With r²SCAN + spin-orbit coupling, we obtain for hexagonal Cs1 O12 Te2 V3 (P6$_3$, no. 173) a SOC-induced valence-band spin splitting of 0.00 meV and a conduction-electron spin splitting of 16 meV. Calculations on orthorhombic CCl$_2$F$_2$ (R-12) (Fdd2, no. 43) with r²SCAN + spin-orbit coupling yield a SOC-induced valence-band spin splitting of 5 meV and a conduction-electron spin splitting of 0.00 meV.